crystal, space group, theory, static dielectric constant ε_0
monoclinic Sr2BiSbO6, C2/m, r2SCAN, 27.8
tetragonal Sr2GaNbO6, I4/m, r2SCAN, 29.8
double perovskite Ca2ScSbO6, -, r2SCAN, 17.8
monoclinic BaFeCr2O8, C2/m, r²SCAN+U and HSE06, 11.8
Ag2BeSnS4, I-42m, r2SCAN, 9.5
monoclinic Y2Mo4O15, P2_1/c, r2SCAN, 8.7
scheelite-type YTaO4, -, r2SCAN, 19.1
rhombohedral ZnInGaO4, R3m, r2SCAN, 10.6
orthorhombic BaAgScSeS2, Cmcm, r2SCAN, 27.7
Ca2VO3(AsO4), Cm, r2SCAN, 8.3
Dy2OS2, Pnma, r2SCAN, 16.5
CaAl2Sb2O7, R32, r2SCAN, 8.2